Simulation summary

Task: estimate the DFT (PBE) result for Sn2Pt2S3Se3Te2 (space group Pm) (remark: doubtful: it includes the strain energy of another functional's geometry).
Answer: formation energy -0.3 eV per atom

Task: estimate the DFT (PBE) result for a sheet of BiSc3Se2TeS3.
Answer: formation energy -1.3 eV per atom

Q: What does SevenNet-0 (machine-learned potential) give for a sheet of NbWS4 (space group Pmma, No. 51) (1 layer thick) (remark: doubtful: it includes the strain energy of another functional's geometry)?
A: The formation energy is -0.9 eV per atom.

Q: What does PET-MAD-S 1.6 (machine-learned potential) give for ordered Ta0.5Nb0.5S2 (space group Cm, No. 8) (remark: doubtful: it includes the strain energy of another functional's geometry)?
A: The formation energy is -1.2 eV per atom.

Task: estimate the PET-MAD-S 1.6 (machine-learned potential) result for Y2Sc4AlGaN8 (space group P1, No. 1).
Answer: formation energy -1.7 eV per atom

Q: What does RPBE give for YSc2InN4 (space group I4/mmm, No. 139) (remark: doubtful: it includes the strain energy of another functional's geometry)?
A: The formation energy is -1.3 eV per atom.

Task: estimate the PBE+D3(BJ) result for MgH4ZnO4 (space group P2/m).
Answer: formation energy -1.5 eV per atom

Q: What does DFT-LDA give for W2Mo2Se3Te5 (space group P3m1, No. 156) (remark: doubtful: it includes the strain energy of another functional's geometry)?
A: The formation energy is -0.3 eV per atom.

Task: estimate the PBE+D4 result for a sheet of ordered Mg0.75Cd0.25I2 (remark: doubtful: it includes the strain energy of another functional's geometry).
Answer: formation energy -1.2 eV per atom

Q: What does DFT (PBE) give for Ga5PAs4 (space group R3m)?
A: The formation energy is -0.4 eV per atom.

Task: estimate the PET-OMat-S (machine-learned potential) result for B4N3P (space group Cm, No. 8).
Answer: formation energy -0.6 eV per atom

Q: What does DFT-LDA give for Li3Sb (space group Pm-3m)?
A: The formation energy is -0.5 eV per atom.

Q: What does PET-MAD-S 1.6 (machine-learned potential) give for Zr2AlP (space group Pmn2_1, No. 31)?
A: The formation energy is -1.0 eV per atom.

Q: What does r²SCAN+D3(BJ)-ATM+SOC give for TaNb2N3 (space group R32, No. 155)?
A: The formation energy is -1.4 eV per atom.

Task: estimate the DFT-LDA result for B20 MnSi (space group P2_13, No. 198) (remark: doubtful: it includes the strain energy of another functional's geometry).
Answer: formation energy -0.5 eV per atom
Experimentally, it has a formation enthalpy of -58.8 kJ/mol (298 K).

Task: estimate the DFT (PBE) result for ScInGa2O6 (space group P-3m1, No. 164) (remark: doubtful: it includes the strain energy of another functional's geometry).
Answer: formation energy -2.2 eV per atom